## BaNiIrSi2 (I-4m2)
GGA-PBEsol results
remark: without LO-TO splitting
highest zone-center phonon: 400 cm-1

## Cu5SnSi (P4/mmm), -3% strain applied along the [110] axis
PBEsol+D3 results
calculated band gap: 0.0 eV

## SmPd3B (Pm-3m)
SevenNet-l3i5 (machine-learned potential) results
formation energy: -0.6 eV/atom

## Sr5Mn5O13 (P4/m)
PBEsol+DMFT results
remark: not the ground state
largest lasting moment of a d shell in the paramagnet: 3.837 μB
largest instantaneous moment of a d shell: 3.938 μB

## CoFe4Ni3 (C2)
PET-OMat-S (machine-learned potential) results
shear modulus (Hill average): 58.42 GPa
Young's modulus (Hill average): 155.9 GPa
Poisson's ratio (Hill average): 0.335
longitudinal speed of sound in a polycrystal: 5.269 km/s
transverse speed of sound in a polycrystal: 2.628 km/s
elastic Debye temperature: 391.8 K

## Fe6CN2 (P-31m), at 10 gigapascals
GGA-PBEsol results
magnetic moment: 0.9 μB/atom

## Fr4K2ICl5 (P-3m1), at 6 gigapascals
HSE results
lattice constant a: 4.390 Å
lattice constant c: 24.19 Å
density: 5.242 g/cm³
mean distance to the nearest neighbour: 3.191 Å
shortest distance from Fr to its first shell of neighbours: 3.306 Å
longest distance from Fr to its first shell of neighbours: 3.310 Å

## PbCrF6 (R-3m)
MACE-MPA-0 (machine-learned potential) results
volume: 14 Å³/atom